Computed values

| crystal | symmetry | measured | theory | result |
|---|---|---|---|---|
| Ni2O3 | R-3c | - | a test of r2SCAN+U's magnetic order (no splitting calculated) | mean altermagnetic splitting in HSE06 0.000 eV |
| RaCeO3 | Imma | - | HSE06 hybrid DFT | calculated band gap 4.09 eV |
| FeBe2Al2 | C2/m | - | a learned potential, on a structure that the potential relaxed and DFT didn't | volume by a learned potential, on a structure that it relaxed and DFT didn't 12.34 Å³ per atom; formation energy by a learned potential, on a structure that it relaxed and DFT didn't 0.004 eV per atom; energy above rivals by a learned potential, on a structure that it relaxed and DFT didn't 241 meV per atom |
| delta-Y2Si2O7 | Pnma | - | r2SCAN meta-GGA | energy above competing phases 5 meV/atom |
| CrB | Pnma | CrB (orthorhombic, Cmcm): density = 6.1 g/cm³ (298 K) | DFT (PBE) | density 6.22 g/cm³; energy above competing phases 36 meV/atom; cohesive energy 5.68 eV/atom; states at Fermi level 0.82 per eV per atom |
| Co2(PO4)F | I4_1/amd | - | r2SCAN meta-GGA | density 4.26 g/cm³; cohesive energy 5.10 eV/atom |
| VMnNi6 | P4/mmm | - | r2SCAN+rVV10 | density 8.71 g/cm³; energy above competing phases 32 meV/atom; cohesive energy 4.92 eV/atom |
| NiRhO3 | R-3 | - | r2SCAN meta-GGA | largest atomic moment 1.28 μB; magnetisation 0.24 T; size of the spin polarisation at Fermi level 100 %; lead of parallel spins over the best other order 71 meV per magnetic atom |